First-principles data

ordered Sn0.5Ge0.5Te0.125S0.125Se0.75 (space group Pm) | SevenNet-l3i5 (machine-learned potential) | formation energy -0.30 eV per atom
Pt4Au5 (space group I4/mmm), (110) surface, 12.1 Å film | SevenNet-l3i5 (machine-learned potential) | surface energy 1.33 J/m²
NaTmS<sub>2</sub>O<sub>8</sub> (space group P2<sub>1</sub>/m, no. 11) | HISS | magnetic moment 0.17 μB per atom
Ge<sub>2</sub>SnCl<sub>7</sub>F (space group Cm, no. 8) | vdW-DF-cx | volume 24.4 Å³ per atom
RbKSc<sub>2</sub>S<sub>4</sub> (space group P-6m2, no. 187), Lu on the Sc site, 1 in 8 | r2SCAN | substitution energy -0.36 eV
TiSiO<sub>4</sub> (titanium orthosilicate), (010)-oriented film, about 9 Å thick (on the ordered crystal's own axes) | HISS | ionization energy 9.70 eV
MgZr<sub>6</sub>Sn (space group P-6m2, no. 187), neutral vacancy on the Zr sublattice (site 2 of 2), 24-atom cell, from the pure elements | HSE06 (remark: doubtful: it includes the strain energy of another functional's geometry) | formation energy 2.31 eV
Pb<sub>5</sub>ZnS<sub>5</sub>Te (space group P1, no. 1), neutral vacancy on the Pb sublattice (next to 3 S), 24-atom cell | LDA+U | theoretical widest gap near the Fermi level 0.985 eV | theoretical gap between filled and empty levels 0.155 eV
Ag<sub>2</sub>O<sub>3</sub> (silver sesquioxide) (space group Fdd2, no. 43), Cr on the Ag site, 1 in 12 | HSE06 | theoretical widest gap near the Fermi level 0.800 eV | theoretical gap between filled and empty levels 0.000 eV
orthorhombic lanthanum orthotantalate | AM05 | theoretical widest gap near the Fermi level 3.443 eV | theoretical gap between filled and empty levels 3.443 eV
BaVS<sub>3</sub> (barium vanadium trisulfide) (space group C222<sub>1</sub>, no. 20), (110) slab, 5.7 Å film | HSE06 | theoretical band gap 2.08 eV
Co3RhAs4P4 (space group P1) | optPBE-vdW (remark: doubtful: it includes the strain energy of another functional's geometry) | energy of mixing from RhAsP and CoAsP in the P21/c structure 13.38 meV/atom